Computed values

| crystal | system | theory | remark | result |
|---|---|---|---|---|
| clean (100)-oriented TiN surface | reaction [CHO2]* + MoCl5 → Cl* + [CHO2]MoCl4* at a full inhibitor layer of HCOOH (bound by HCOOH → CHO2* + ½ H2; 5.6 per nm²), lateral cell area 1.78 nm², under 10 Pa of gas | transition-state theory on r2SCAN+rVV10 | not checked against measurements; each molecule is taken to wait as the bound ion; from a constrained structure, not a true saddle; its electronic state is in doubt; with estimated vibrations | log10(k_rev/s⁻¹) at 400 °C 5.2 |
| amorphous Al2O3 surface with an OH density of 7.2 nm⁻² | reaction W(CO)6 → W(CO)5* + CO, lateral cell area 1.11 nm², under 10 Pa of gas | transition-state theory on rev-vdW-DF2//r2SCAN+rVV10 | this method missed its lab check on sticking probabilities; one patch of a glass that a learned potential made; other bonds change too; the slab has a lower form | log10(k_rev/s⁻¹) at 250 °C 6.7; log10 γ (γ = reaction probability per collision) at 250 °C -12.0 |
| bare ruthenium(0001) | reaction RuO4 → RuO3* + O*, lateral cell area 1.01 nm², under 10 Pa of gas | transition-state theory on optB88-vdW//r2SCAN+rVV10 | r2SCAN+rVV10 missed its lab check on sticking probabilities; a higher saddle may lie on the way; a lower, reacted state exists; its electronic state is in doubt; other bonds change too; the path was followed in a higher electronic state | log10(k_rev/s⁻¹) at 250 °C 9.6 |
| amorphous HfO2 surface with an OH density of 6.7 nm⁻² | reaction Hf(NEtMe)4 → HfC12H32N4(H)* (in which the surface's O-H bond parts, with what it took from the surface in brackets; Hf(NEtMe)4 = tetrakis(ethylmethylamido)hafnium) at a full inhibitor layer of (dimethylamino)trimethylsilane (bound by SiMe3(NMe2) + H* → SiC3H9* + C2H7N; 2.5 per nm²), lateral cell area 1.19 nm², under 10 Pa of gas | transition-state theory on optB88-vdW//r2SCAN+rVV10 | not checked against measurements; a product has no bond to the surface, and might desorb; an unconfirmed saddle; one patch of a glass that a learned potential made; with estimated vibrations | log10(k_rev/s⁻¹) at 250 °C 12.9 |
| bare cobalt(0001) | reaction MoOCl4 → MoOCl3* + Cl*, lateral cell area 0.84 nm², under 10 Pa of gas | transition-state theory on r2SCAN+rVV10 | this method missed its lab check on sticking probabilities; a lower path may exist; its electronic state is in doubt; with estimated vibrations | log10(k_rev/s⁻¹) at 250 °C 4.7 |
| amorphous SiO2 with 4.1 OH per nm² | reaction O-H* + Hf(NEtMe)4 → O-Hf(NEtMe)3* + HNEtMe (Hf(NEtMe)4 = tetrakis(ethylmethylamido)hafnium) at a full inhibitor layer of trimethoxy(propyl)silane (bound by Si(nPr)(OMe)3 + H* → SiC5H13O2* + CH4O; 2.8 per nm²), less one molecule per cell,, 1.45 nm² cell, gas at 10 Pa | transition-state theory on r2SCAN+rVV10 | not checked against measurements; from a constrained structure, not a true saddle; one patch of a glass that a learned potential made; the slab has a lower form; with estimated vibrations | log10(k_rev/s⁻¹) at 250 °C 5.6; log10 γ (γ = reaction probability per collision) at 250 °C -3.6 |
| bare tungsten(110) | reaction Mo(cht)(CO)3 → C10H7MoO3* + H* (by C-H scission; Mo(cht)(CO)3 = tricarbonyl(cycloheptatriene)molybdenum), lateral cell area 1.13 nm², under 10 Pa of gas | transition-state theory on rev-vdW-DF2//r2SCAN+rVV10 | this method missed its lab check on sticking probabilities | log10(k_rev/s⁻¹) at 250 °C 3.4; log10 γ (γ = reaction probability per collision) at 250 °C 0.0 |
| bare Cu(111) | reaction [C11H19O2]* + Hf(NMe2)4 → NMe2* + [C11H19O2]Hf(NMe2)3* (Hf(NMe2)4 = tetrakis(dimethylamido)hafnium) at a full inhibitor layer of 2,2,6,6-tetramethyl-3,5-heptanedione (enol) (bound by Hthd → C11H19O2* + ½ H2; 1.3 per nm²), 1.48 nm² cell, gas at 10 Pa | transition-state theory on r2SCAN+rVV10 | not checked against measurements; a product has no bond to the surface, and might desorb; an unconfirmed saddle; with estimated vibrations | log10(k_rev/s⁻¹) at 250 °C 5.7 |
| ZnO(0001) (wurtzite, hydroxylated, bridging OH 5.6/nm²) | reaction Hf(NMe2)4 → Hf(NMe2)3* + NMe2* (with further changes of bonds; Hf(NMe2)4 = tetrakis(dimethylamido)hafnium), lateral cell area 1.08 nm², under 10 Pa of gas | transition-state theory on rev-vdW-DF2//r2SCAN+rVV10 | this method missed its lab check on sticking probabilities; crowded by its periodic images; other bonds change too; the polar slab has an unscreened field; the saddle may be that of another motion; with estimated vibrations | log10(k_rev/s⁻¹) at 250 °C 2.7 |
| bare molybdenum(110) | reaction Mo(NtBu)2(NMe2)2 → Mo(NtBu)2(NMe2)* + NMe2* (Mo(NtBu)2(NMe2)2 = bis(tert-butylimido)bis(dimethylamido)molybdenum) at a full inhibitor layer of pyridine (bound by pyridine → C5H4N* + ½ H2; 4.6 per nm²), less one molecule per cell,, lateral cell area 1.54 nm², under 10 Pa of gas | transition-state theory on optB88-vdW//r2SCAN+rVV10 | not checked against measurements; from a constrained structure, not a true saddle; the top may be a constrained point on the way into the layer; with estimated vibrations | log10(k_rev/s⁻¹) at 250 °C -1.1; log10 γ (γ = reaction probability per collision) at 250 °C -22.0 |
| amorphous TiO2 with 4.1 OH per nm² | reaction O-H* + Ru(PhEt)(Et-chd) → O-Ru(PhEt)(Et-chd·H)* (Ru(PhEt)(Et-chd) = (1-ethyl-1,4-cyclohexadiene)(ethylbenzene)ruthenium), 1.46 nm² cell, gas at 10 Pa | transition-state theory on r2SCAN+rVV10 | this method missed its lab check on sticking probabilities; a higher saddle may lie on the way; a lower path may exist; one patch of a glass that a learned potential made; the saddle covers only part of the step | log10(k_rev/s⁻¹) at 250 °C 4.8 |
| bare platinum(111) | reaction MoCl5 → MoCl4* + Cl* at a full inhibitor layer of trimethoxy(propyl)silane (bound by Si(nPr)(OMe)3 → SiC6H15O3* + ½ H2; 1.8 per nm²), lateral cell area 1.67 nm², under 10 Pa of gas | transition-state theory on optB88-vdW//r2SCAN+rVV10 | not checked against measurements; from a constrained structure, not a true saddle; its electronic state is in doubt; the inhibitors move aside, over an unknown barrier; the rate leaves out the wait in a deeper state, so may be far too fast; the top may be a constrained point on the way into the layer; with estimated vibrations | log10(k_rev/s⁻¹) at 400 °C 6.8 |
| Si(100)-(2×1) with H-Si-Si-H surface dimers (one H per dimer atom) | reaction Si-H* + Hf(MeCp)2Me2 → Si-Hf(MeCp)2Me* + CH4 (Hf(MeCp)2Me2 = dimethylbis(methylcyclopentadienyl)hafnium), lateral cell area 1.18 nm², under 10 Pa of gas | transition-state theory on ωB97M-V//r2SCAN+rVV10 | r2SCAN+rVV10 missed its lab check on sticking probabilities | log10(k_rev/s⁻¹) at 250 °C -8.5; log10 γ (γ = reaction probability per collision) at 250 °C -11.7 |
| NH2/NH-terminated amorphous Si3N4 (4.3 NH2/nm², 4.3 NH/nm²) | reaction N-H* + MoO2Br2 → N-MoO2Br* + HBr at a full inhibitor layer of acetylacetone (enol) (bound by Hacac + NH2* → C5H7O2* + NH3; 3.4 per nm²), lateral cell area 1.16 nm², under 10 Pa of gas | transition-state theory on r2SCAN+rVV10 | not checked against measurements; a higher saddle may lie on the way; an unconfirmed saddle; its edge-sharing tetrahedra may be unusually reactive; one patch of a glass that a learned potential made; other bonds change too; the slab has a lower form; with estimated vibrations | log10(k_rev/s⁻¹) at 400 °C 4.0 |
| wurtzite CoO(0001) with 5.7 bridging OH per nm² (a model of cobalt's native oxide) | reaction MoCl5 → MoCl4* + Cl* at a full inhibitor layer of acetylacetone (enol) (bound by Hacac + OH* → C5H7O2* + H2O; 2.8 per nm²), 1.40 nm² cell, gas at 10 Pa | transition-state theory on rev-vdW-DF2//r2SCAN+rVV10 | not checked against measurements; a higher saddle may lie on the way; from a constrained structure, not a true saddle; its electronic state is in doubt; other bonds change too; this method nearly closes the oxide's gap; with estimated vibrations | log10(k_rev/s⁻¹) at 400 °C 8.8 |
| amorphous MoO3 with 4.1 OH per nm² (a model of molybdenum's native oxide), carrying the product of O-H* + MoO2Cl2 → O-MoO2Cl* + HCl | reaction MoO2Cl* + H2 → MoHO2* + HCl, 1.46 nm² cell, gas at 10 Pa | transition-state theory on ωB97M-V//r2SCAN+rVV10 | not checked against measurements; an approximate top, which may be no true saddle; one patch of a glass that a learned potential made; the precursor's own reaction is doubtful; with estimated vibrations | log10(k_rev/s⁻¹) at 250 °C 7.5 |
| bare iridium(111) | reaction MoO2Cl2 → MoO2Cl* + Cl*, lateral cell area 1.02 nm², under 10 Pa of gas | transition-state theory on r2SCAN+rVV10 | this method missed its lab check on sticking probabilities; a higher saddle may lie on the way | log10(k_rev/s⁻¹) at 250 °C 10.6 |